{"compound": "Si3BAs5", "space_group": "C2/m", "method": "DFT (r2SCAN)", "formation energy from the elements [eV/atom]": 0.0}
{"compound": "Ga5Se6", "space_group": "P-3", "method": "hybrid DFT (HSE06)", "formation energy from the elements [eV/atom]": -0.6}
{"compound": "Na4C4As", "space_group": "R-3m", "method": "DFT (r2SCAN)", "formation energy from the elements [eV/atom]": -0.2}
{"compound": "CaO2", "space_group": "P-6m2", "lab value": "CaO2 (I4/mmm): formation enthalpy -157.4 kcal/mol", "method": "DFT (r2SCAN)", "formation energy from the elements [eV/atom]": -1.9}
{"compound": "Cu4Zn3Al", "space_group": "R-3m", "method": "DFT (r2SCAN)", "formation energy from the elements [eV/atom]": -0.1}
{"compound": "Zr2Ta2O9", "space_group": "Amm2", "method": "hybrid DFT (HSE06)", "formation energy from the elements [eV/atom]": -3.2}
{"compound": "SrNi3Sb3", "space_group": "R-3c", "method": "DFT (r2SCAN)", "formation energy from the elements [eV/atom]": -0.3}
{"compound": "Lu3AsSeS", "space_group": "Imm2", "method": "DFT (r2SCAN)", "formation energy from the elements [eV/atom]": -1.9}
{"compound": "Na4Pd2TeSe2S", "space_group": "Cm", "method": "vdW-DF3-opt2", "formation energy from the elements [eV/atom]": -0.8}
{"compound": "Zr3CuSi3As3", "space_group": "P4/nmm", "method": "DFT (r2SCAN)", "formation energy from the elements [eV/atom]": -0.8}
{"compound": "Cs2LiTaO4", "space_group": "Cmc2_1", "method": "hybrid DFT (HSE06)", "formation energy from the elements [eV/atom]": -2.4}
{"compound": "Sr2Al2TiGeO6(BO3)2", "space_group": "R-3", "method": "DFT (r2SCAN)", "formation energy from the elements [eV/atom]": -3.0}